Compound & Symmetry & Case & Functional & Remark & Result \\
\hline
tetragonal barium iron carbide BaFe$_{2}$C$_{2}$ & I4/mmm & Al substituting for Fe (Al$_{Fe}$), 1 in 10 & LDA & - & DOS within ~0.4 eV of E$_{F}$ 0.618 states/eV per atom \\
monoclinic Zr$_{2}$Cu$_{2}$Ga$_{3}$ intermetallic & P2$_{1}$/m & neutral Ga interstitial (Ga$_{i}$), 28-atom cell & PBEsol & doubtful: the average over energy may be far from the value at the Fermi level itself, and can even change the other way & DOS within ~0.4 eV of E$_{F}$ 0.306 states/eV per atom \\
rhombohedral CoCuAl$_{3}$ intermetallic & R3m & - & r2SCAN & - & DOS within ~0.4 eV of E$_{F}$ 0.433 states/eV per atom; spin polarisation in the vicinity of the Fermi level -26.45 %; largest on-site spin moment 1.713 μ_B \\
orthorhombic ordered AgSn$_{0.5}$Ge$_{0.5}$Te$_{2}$ & Fmm2 & neutral interstitial H (H$_{i}$), 32-atom cell & HSE06 & - & DOS within ~0.4 eV of E$_{F}$ 0.149 states/eV per atom \\
orthorhombic scandium zirconium nitride Sc$_{3}$ZrN$_{4}$ & Cmmm & neutral Sc vacancy defect (Vac$_{Sc}$) (site 2 of 2), 32-atom cell & r2SCAN & - & DOS within ~0.4 eV of E$_{F}$ 0.084 states/eV per atom \\
Ba2CuZn3Sn4 & C222 & Al substituting for Sn (site 1 of 3), 1 in 12 & HSE06 & doubtful & DOS within ~0.4 eV of E$_{F}$ 0.278 states/eV per atom \\
Ca3ZnAl3Ge2 & P31m & Cu substituting for Ge, 1 in 6 & PBEsol & - & DOS within ~0.4 eV of E$_{F}$ 0.343 states/eV per atom \\
tetragonal Ga$_{2}$SnBi$_{2}$ intermetallic & I4/mmm & Ag substituting for Bi (Ag$_{Bi}$), 1 in 10 & HSE12s & - & DOS within ~0.4 eV of E$_{F}$ 0.436 states/eV per atom \\
HfTi3Se8 & P-3m1 & - & rev-vdW-DF2 & - & DOS within ~0.4 eV of E$_{F}$ 0.326 states/eV per atom; energy of mixing ΔE$_{mix}$ (reference states: HfSe$_{2}$ and TiSe$_{2}$, both in space group P$\bar{3}$m1) 12.19 meV atom⁻¹ \\
Y7Au2Te2 & Imm2 & - & SCAN+rVV10 & - & DOS within ~0.4 eV of E$_{F}$ 0.839 states/eV per atom \\
alpha-MoB2 & P6/mmm & Cr substituting for Mo, 1 in 8 & PBEsol+SOC & - & DOS within ~0.4 eV of E$_{F}$ 0.526 states/eV per atom; largest on-site spin moment 1.626 μ_B; largest absolute orbital contribution to an atom's magnetic moment 0.003 μ_B \\
hexagonal manganese diboride & P6/mmm & neutral Mn vacancy defect (Vac$_{Mn}$), 24-atom cell & r2SCAN & - & DOS within ~0.4 eV of E$_{F}$ 0.219 states/eV per atom; spin polarisation in the vicinity of the Fermi level 19.31 %; total magnetic moment per cell 3.854 μ_B; largest on-site spin moment 2.928 μ_B \\